Crystal & Space group & Case & Functional & Lattice constant a [Å] & Lattice constant c [Å] & Mean distance from the doped site to its 4 nearest neighbours [Å] & Change in volume per atom [%] \\
\hline
SiGe$_7$ & P3m1 & P$_\text{Ge}$ defect (site 6 of 7), 1 in 63 & PBEsol & 3.986 & 13.01 & 2.398 & -0.014 \\